## amorphous In-Zn-O with In:Zn = 1:5, H atom (neighbours Zn at 1.64 Å (which has 4 O), Zn at 1.78 Å (3 O); nearest O at 2.18 and 2.37 Å) with the most spin in its sphere at interstitial H (charge 0; as H on metal; nearest metals Zn at 1.6 Å, Zn at 1.8 Å, In at 2.7 Å, Zn at 2.9 Å and Zn at 2.9 Å)
HSE06 on r2SCAN geometries results
remark: a learned potential made the glass; the structure isn't a minimum in HSE06; this form is never the stable one in HSE06
s-orbital spin population in the atom's PAW sphere: 0.203 electrons

## non-crystalline In–Ga–Zn oxide with [In]:[Ga]:[Zn] = 1:4:1, Ga atom (neighbours O at 1.83, 1.86, 1.86 and 1.89 Å; nearest metal Ga at 2.82 Å; 2.0 Å from the defect) at an O vacancy (charge +1; the missing O was bonded to 1 In and 2 Ga; nearest metals Ga at 1.8 Å, Ga at 2.0 Å, In at 3.1 Å, Ga at 3.2 Å and Zn at 3.3 Å)
r²SCAN results
remark: a learned potential made the glass; this form is never the stable one in HSE06
s-orbital spin population in the atom's PAW sphere: 0.006 electrons
p spin population ρ$_p$ inside the atom's PAW sphere: 0.011 electrons
on-site d spin population (PAW sphere): 0.009 electrons

## reduced-density amorphous InGaZnO$_4$ (ρ = 5.24 g cm⁻³), Zn atom (neighbours O at 1.83, 1.91 and 2.08 Å; nearest metal Ga at 2.68 Å; 2.15 Å from the defect) at an O vacancy (charge +1; the missing O was bonded to 2 Ga and 2 Zn; nearest metals Ga at 1.7 Å, Zn at 2.1 Å, Zn at 2.3 Å, Ga at 2.6 Å and Zn at 3.5 Å)
HSE06 on r2SCAN geometries results
remark: a learned potential made the glass; the structure isn't a minimum in HSE06; this form is never the stable one in HSE06
s-orbital spin population in the atom's PAW sphere: 0.009 electrons
p spin population ρ$_p$ inside the atom's PAW sphere: 0.020 electrons
on-site d spin population (PAW sphere): 0.010 electrons

## amorphous Ga-Zn oxide (Ga:Zn = 1:1), Zn atom (neighbours O at 1.93, 1.94, 1.95 and 2.05 Å; nearest metal Zn at 2.86 Å; 5.04 Å from the defect) at an O vacancy (charge +1; the missing O was bonded to 2 Ga and 1 Zn; nearest metals Ga at 1.8 Å, Zn at 2.1 Å, Ga at 2.6 Å, Zn at 3.2 Å and Ga at 3.5 Å)
HSE06 on r2SCAN geometries results
remark: a learned potential made the glass; this form is never the stable one in HSE06
s-orbital spin population in the atom's PAW sphere: 0.003 electrons
p spin population ρ$_p$ inside the atom's PAW sphere: 0.004 electrons
on-site d spin population (PAW sphere): 0.002 electrons

## non-crystalline In–Ga–Zn oxide with [In]:[Ga]:[Zn] = 1:3:2, O atom (neighbours Ga at 1.84 Å (which has 4 O), Ga at 1.88 Å (3 O), Zn at 2.03 Å (4 O), Zn at 2.37 Å (5 O); 2.85 Å from the defect) at an O vacancy (charge +1; the missing O was bonded to 1 In, 1 Ga and 2 Zn; nearest metals Ga at 1.6 Å, Zn at 1.8 Å, In at 2.6 Å, Zn at 2.8 Å and Ga at 3.4 Å)
HSE06 on r2SCAN geometries results
remark: a learned potential made the glass; this form is never the stable one in HSE06
s-orbital spin population in the atom's PAW sphere: 0.006 electrons
p spin population ρ$_p$ inside the atom's PAW sphere: 0.051 electrons

## non-crystalline In–Ga–Zn oxide with [In]:[Ga]:[Zn] = 2:1:2, In atom (neighbours O at 2.11, 2.14, 2.15 and 2.30 Å; nearest metal Ga at 2.97 Å; 1.7 Å from the defect) with the most spin in its sphere at an O vacancy (charge +1; the missing O was bonded to 2 In and 1 Ga; nearest metals In at 1.7 Å, In at 2.1 Å, Ga at 2.1 Å, Ga at 3.2 Å and Zn at 3.4 Å)
LAK on r2SCAN geometries results
remark: a learned potential made the glass; it may ionize in a larger cell; this form is never the stable one in HSE06
s-orbital spin population in the atom's PAW sphere: 0.085 electrons
p spin population ρ$_p$ inside the atom's PAW sphere: 0.064 electrons
on-site d spin population (PAW sphere): 0.007 electrons

## amorphous In-Ga-O with In:Ga = 1:5, O atom (neighbours Ga at 1.89 Å (which has 3 O), Ga at 2.03 Å (5 O), In at 2.29 Å (6 O); 2.49 Å from the defect) at an O vacancy (charge +1; the missing O was bonded to 3 Ga; nearest metals Ga at 1.6 Å, Ga at 1.8 Å, Ga at 2.1 Å, Ga at 3.2 Å and Ga at 3.9 Å)
LAK on r2SCAN geometries results
remark: a learned potential made the glass; this form is never the stable one in HSE06
s-orbital spin population in the atom's PAW sphere: 0.006 electrons
p spin population ρ$_p$ inside the atom's PAW sphere: 0.079 electrons

## non-crystalline In–Ga–Zn oxide with [In]:[Ga]:[Zn] = 1:3:6, Zn atom (neighbours O at 1.90, 1.92, 1.93 and 1.94 Å; nearest metal Zn at 2.89 Å; 4.36 Å from the defect) at an O vacancy holding two H (charge +1; as two H on metals; the missing O was bonded to 4 Zn; nearest metals Zn at 1.8 Å, Zn at 2.1 Å, Zn at 2.5 Å, Zn at 2.8 Å and Ga at 3.4 Å)
LAK on r2SCAN geometries results
remark: a learned potential made the glass; the structure isn't a minimum in HSE06; this form is never the stable one in HSE06
s-orbital spin population in the atom's PAW sphere: -0.011 electrons
p spin population ρ$_p$ inside the atom's PAW sphere: 0.007 electrons
on-site d spin population (PAW sphere): 0.097 electrons

## amorphous Ga-Zn-O with Ga:Zn = 2:1, Zn atom (neighbours O at 1.92, 1.93, 1.95 and 2.23 Å; nearest metal Ga at 2.93 Å; 3.97 Å from the defect) at an O vacancy (charge +1; the missing O was bonded to 3 Ga; nearest metals Ga at 1.5 Å, Ga at 2.0 Å, Ga at 2.9 Å, Zn at 3.4 Å and Ga at 3.5 Å)
LAK on r2SCAN geometries results
remark: a learned potential made the glass; this form is never the stable one in HSE06
s-orbital spin population in the atom's PAW sphere: 0.002 electrons
p spin population ρ$_p$ inside the atom's PAW sphere: 0.002 electrons
on-site d spin population (PAW sphere): 0.001 electrons

## amorphous Ga-Zn-O with Ga:Zn = 5:1, Ga atom (neighbours O at 1.80, 1.83, 1.88 and 1.90 Å; nearest metal Ga at 3.06 Å; 4.47 Å from the defect) at an O vacancy (charge +1; the missing O was bonded to 3 Ga; nearest metals Ga at 1.7 Å, Ga at 1.7 Å, Ga at 1.9 Å, Ga at 3.2 Å and Zn at 3.3 Å)
LAK on r2SCAN geometries results
remark: a learned potential made the glass; this form is never the stable one in HSE06
s-orbital spin population in the atom's PAW sphere: 0.009 electrons
p spin population ρ$_p$ inside the atom's PAW sphere: 0.010 electrons
on-site d spin population (PAW sphere): 0.002 electrons

## amorphous Ga-Zn-O with Ga:Zn = 1:5, O atom (neighbours Zn at 1.96 Å (which has 4 O), Zn at 2.01 Å (4 O), Zn at 2.06 Å (4 O), Zn at 2.08 Å (4 O); 2.47 Å from the defect) with the most spin in its sphere at interstitial H (charge 0; as H on metal; nearest metals Zn at 1.7 Å, Zn at 1.8 Å, Zn at 3.0 Å, Zn at 3.2 Å and Zn at 3.3 Å)
HSE06 on r2SCAN geometries results
remark: a learned potential made the glass; this form is never the stable one in HSE06
s-orbital spin population in the atom's PAW sphere: 0.006 electrons
p spin population ρ$_p$ inside the atom's PAW sphere: 0.194 electrons

## amorphous In-Ga-Zn oxide (In:Ga:Zn = 1:2:1), Zn atom (neighbours O at 1.95, 2.03 and 2.04 Å; H at 1.73 Å; nearest metal Zn at 2.81 Å; 1.73 Å from the defect) at an O vacancy holding one H (charge 0; as H on metal; the missing O was bonded to 1 In and 2 Zn; nearest metals Zn at 1.8 Å, Zn at 1.8 Å, In at 2.6 Å, Ga at 3.3 Å and Ga at 3.7 Å)
HSE06 on r2SCAN geometries results
remark: a learned potential made the glass; this form is never the stable one in HSE06
s-orbital spin population in the atom's PAW sphere: -0.002 electrons
p spin population ρ$_p$ inside the atom's PAW sphere: 0.002 electrons
on-site d spin population (PAW sphere): 0.005 electrons

## amorphous-phase Ga$_2$O$_3$, H atom (neighbours Ga at 1.55 Å (which has 4 O); nearest O at 2.61 and 2.65 Å) at an O vacancy holding one H (charge 0; as H on metal; the missing O was bonded to 3 Ga; nearest metals Ga at 1.7 Å, Ga at 1.9 Å, Ga at 2.5 Å, Ga at 3.3 Å and Ga at 3.3 Å)
HSE06 on r2SCAN geometries results
remark: a learned potential made the glass; this form is never the stable one in HSE06
s-orbital spin population in the atom's PAW sphere: 0.026 electrons

## non-crystalline In–Ga–Zn oxide with [In]:[Ga]:[Zn] = 5:1:6, In atom (neighbours O at 2.09, 2.10 and 2.13 Å; nearest metal Zn at 3.06 Å; 2.38 Å from the defect) with the most spin in its sphere at an O vacancy holding two H (charge +1; as one H on metal and a hydroxyl; the missing O was bonded to 2 In and 1 Ga; nearest metals Ga at 1.9 Å, In at 2.4 Å, In at 2.5 Å, Zn at 3.2 Å and Zn at 3.7 Å)
HSE06 on r2SCAN geometries results
remark: a learned potential made the glass; this form is never the stable one in HSE06
s-orbital spin population in the atom's PAW sphere: 0.236 electrons
p spin population ρ$_p$ inside the atom's PAW sphere: 0.108 electrons
on-site d spin population (PAW sphere): -0.002 electrons

## amorphous In-Ga-Zn oxide (In:Ga:Zn = 1:1:2), O atom (neighbours Zn at 1.95 Å (which has 4 O), Zn at 1.98 Å (5 O), In at 2.16 Å (6 O), Zn at 2.17 Å (5 O); H at 2.28 Å; 2.28 Å from the defect) at interstitial H (charge 0; as H on metal; nearest metals Zn at 1.7 Å, Zn at 2.3 Å, In at 2.7 Å, Ga at 2.7 Å and Zn at 3.0 Å)
LAK on r2SCAN geometries results
remark: a learned potential made the glass; this form is never the stable one in HSE06
s-orbital spin population in the atom's PAW sphere: 0.006 electrons
p spin population ρ$_p$ inside the atom's PAW sphere: 0.162 electrons